Computed values

r2SCAN gives Co₂IrAl₃ (P4/mmm, tetragonal) a D(E) averaged from about 0.2 eV below to about 0.2 eV above EF of 0.273 states/eV per atom, a spin polarization near the Fermi level of 41.53 % and a maximum local spin moment of 0.454 μB.

HSE06 gives Rb₂K₂BeAsP (R3m, rhombohedral) (-3% uniaxial strain along [11-20], other dimensions held) a calculated Eg^dir of 1.648 eV.

Stillinger-Weber (force field) gives Zn₅Se₃STe (Cm, monoclinic) (-1% biaxial strain in the (001) plane) an energy difference ΔE with respect to the unstrained lattice of 1.702 meV per atom and a mean biaxial stress (tension positive) of -1.177 GPa.

PBEsol gives BeCdHgTe3 (P3m1) a formation enthalpy of -0.21 eV/atom.